When MoN (P6_3/mmc, no. 194) (+1.2% biaxial strain parallel to (10-10)) is calculated with r2SCAN, the min. optical phonon freq. at Γ (imag. as negative) is 104.8 cm⁻¹.
When Zr3MoRh2 (P4/mmm, no. 123) is calculated with r2SCAN, the atomic volume is 18.0 Å³/atom.